Simulation summary

crystal	symmetry	method	remark	mixing energy relative to MgGeN₂ and MgSiN₂ in the Pna21 structure [meV per atom]
Mg2SiGeN4	Pc	DFT-PBEsol	doubtful: it includes the strain energy of another functional's geometry	3.236